DFT results

| Formula | Symmetry | Case | Method | Remark | Result |
|---|---|---|---|---|---|
| NiCo₂Rh | P3m1 | - | MACE-MPA-0 (machine-learned potential) | without LO-TO splitting | highest optical phonon frequency at Γ 250 1/cm |
| Bi2GaInS6 | P-6m2 | - | MACE-MPA-0 (machine-learned potential) | - | shear modulus (VRH average) 8.49 GPa; Hill-averaged Young's modulus 24.31 GPa; second-order elastic constant C11 65.06 GPa; second-order elastic constant C12 62.28 GPa; second-order elastic constant C13 49.45 GPa; second-order elastic constant C33 77.08 GPa |
| SnO2 | - | sheet | PBE | - | average electron effective mass 0.36 mₑ |
| NiMnP₂O₈ | P2₁/m | - | r2SCAN | - | highest spin moment of any atom 3.120 μB |
| SnSi₄C₅ | R3m | - | PET-MAD-S 1.6+D3(BJ) (machine-learned potential) | - | frequency of the lowest Γ-point optical mode (negative values denote imaginary frequencies) 102.6 1/cm |
| ZnCdSeTe | P3m1 | -0.5% isotropic strain within the (0001) plane | Stillinger-Weber (force field) | - | cell volume per atom 27.7 Å^3/atom |
| SnMnLiO₄ | Pmc2₁ | ferromagnetically ordered | revTPSS | doubtful: it includes the strain energy of another functional's geometry | E_f -1.75 eV/atom |
| Hg₄PbS₅ | Imm2 | +2% biaxial strain parallel to (100), zero out-of-plane strain | PBE | - | average electron effective mass 0.56 mₑ |